DFT results

We ran r2SCAN+rVV10 on Pca2₁ Hf0.5Zr0.5O2 with 6.25% Lu on cation sites, compensated by vacancies on 1.56% of O sites ((111) thin film under +2% epitaxial strain, equal biaxial, one Hf15Zr15Lu2O63 SQS supercell, single-domain, Cartesian 1 along the longest lattice vector of the polar cell, 3 along +P with fluorite as the zero of polarization) (remark: not checked against measurements) and found that its elastic constant C44 is 79 GPa, its elastic constant C55 is 61 GPa and its elastic constant C66 is 101 GPa.

We ran PBEsol ΔSCF on r2SCAN+rVV10 geometries on a C atom (in a molecule with no bond to the surface; bonded to 2 H, C and P) of intact adsorbed BuPO3H2 on CH3-terminated amorphous SiO2 (4.1 Si-CH3 nm⁻²) (adsorbate coverage of 0.69 per nm²) (remark: not checked against measurements; one small patch, and a learned potential made the glass) and found that its core-level C 1s binding-energy shift (relative to C bonded to 2 H, C and P in gaseous BuPO3H2) is -1.14 eV.

When a free-standing (001) film of 6 cation layers cut from polar orthorhombic (Pca21) Hf0.5Zr0.5O2 (polar axis c, Hf and Zr in alternate planes, 1×2 cell, with 2 × (OH⁻ added on the positive face and H⁺ added on the negative face) per 53 Å² cell) is calculated with one-shot HSE06 on r2SCAN+rVV10 orbitals and geometries (remark: not checked against measurements; sensitive to the arrangement of H; the k-mesh can miss a band edge), the ionisation energy (polarization's positive face) is 7.61 eV, the ionisation energy (polarization's negative face) is 6.65 eV, the electron affinity (polarization's positive face) is 2.27 eV, the electron affinity (polarization's negative face) is 1.31 eV and the calculated band gap (counting any surface states) is 5.33 eV.

When the reaction SiMe2(NMe2)2 → SiMe2(NMe2)* + NMe2* (SiMe2(NMe2)2 = bis(dimethylamino)dimethylsilane) on clean (0001) surface of ruthenium (1.01 nm² of surface per supercell) is calculated with r2SCAN+rVV10 (remark: not checked against measurements), the reaction energy (from the separated reactants to the adsorbed products) is -2.41 eV.

When randomly distributed Si_Ir substitutional defects in iridium monosilicide in Pnma (24% of Ir sites, equivalent to 12.0 per 100 total lattice sites, no thermal vibrations, isotropic average) is calculated with LDA + Kubo-Greenwood on PBEsol geometries (remark: not checked against measurements; the true value may be far higher, owing to localization; part may come from the host's own distortion; a cell changed shape, which a film might not allow), the residual resistivity is 393 μΩ cm and the residual resistivity per defect concentration is 33 μΩ cm per % of sites.

When CH2NCH2 adsorbed on Ni-terminated δ-Ni2Si(100) (axes b < a < c) is calculated with r2SCAN+rVV10//rev-vdW-DF2 (remark: the same calculation in rev-vdW-DF2 missed its lab check), the formation energy (against CH4(g), NH3(g) and H2(g)) is 2.49 eV.

When the gas-phase dissociative electron attachment e⁻ + WF2(NH2) → WF2⁻ + NH2 is calculated with CCSD(T)//ωB97X-D3(BJ) (remark: not checked against measurements; a ground state's spin is unsure), the thermochemical threshold energy at 0 K is 2.72 eV.

When W on Mo's site in 3R-MoS2 in R3m (with the pure elements as reservoirs) is calculated with rev-vdW-DF2 with HSE06 band edges (remark: not checked against measurements), the formation energy with Fermi level in mid gap is 0.19 eV and the most stable charge with Fermi level in mid gap is 0.00 e.